Computed values

| Compound | Space group | System | Method | Remark | Volume [Å³/atom] |
|---|---|---|---|---|---|
| monoclinic ordered Sn₀.₂₅Ge₀.₃₇₅Si₀.₃₇₅ | Cm | uniaxially strained by +1.2% along [100] | PET-MAD-S 1.6 (machine-learned potential) | - | 24.8 |
| Ga2TeSe | P-6m2 | -0.8% uniaxial strain along [11-20] | SevenNet-0+D3(BJ) (machine-learned potential) | - | 27.1 |
| tetragonal ordered Sn₀.₅Ge₀.₅O | P4/nmm | - | rev-vdW-DF2 | - | 16.1 |
| trigonal Si₂CGe | P3m1 | uniaxially strained by -1.5% along [0001] | CHGNet 0.3.0 (machine-learned potential) | doubtful: it relaxed to a cell whose proportions differ from the given one's by over 8% | 14.5 |
| InGa3Al2N6 | Cm | - | DFT (PBE) | - | 12.0 |
| trigonal Zr₂TiO₆ | P3̄m1 | - | DFT (PBE) | - | 10.5 |
| tetragonal TlGaSeTe | P4/mbm | - | MACE-MPA-0 (machine-learned potential) | - | 30.5 |
| hexagonal Zr₅AlSb₃ | P6₃/mcm | - | DFT (PBE) | - | 21.4 |